Calculated properties

single Ru adatom on monolayer WS₂ by r2SCAN+rVV10 → d_min(adatom–S) at the lowest-energy adsorption site 2.26 Å, adatom height at the lowest-energy site, relative to the outermost atom of the clean surface 1.21 Å, Bader charge at the preferred adsorption site 0.38 e, magnitude of the Hirshfeld atomic spin population N↑ − N↓ of the adatom at the minimum-energy site 1.39 μB
a single Rh adatom on monolayer MoS2 by r2SCAN+rVV10 → d_min(adatom–S) at the lowest-energy adsorption site 2.24 Å, adatom height at the lowest-energy site, relative to the outermost atom of the clean surface 1.21 Å, Bader charge at the preferred adsorption site 0.28 e, magnitude of the Hirshfeld atomic spin population N↑ − N↓ of the adatom at the minimum-energy site 0.68 μB
isolated Cu atom adsorbed on the basal plane of single-layer 1T-HfS₂ by r2SCAN+rVV10 (remark: may depend on the cell and k-mesh) → shortest distance to an S atom at the transition state of the lowest-barrier hop 2.13 Å, h_TS of the easiest hop (zero at the clean surface's outermost atom) 0.94 Å, Bader partial charge at the lowest-barrier hop's transition state 0.51 e, abs(μ_spin) on the adatom (Hirshfeld, easiest-hop saddle) 0.00 μB